Simulation summary

* diamond cubic Si, copper in an interstitial position adjacent to substitutional germanium (Cu_i–Ge_Si), charge 0, spin 1/2, about C2v symmetry, nucleus: Si with 4 Si at 2.36 to 2.39 Å and 1 Cu at 2.71 Å, 2.71 Å from the atom with the most spin: DD-PBE0 on HSE06 geometries (remark: probably depends on the cell's size) net spin on the atom (in its Voronoi cell) 0.012 electrons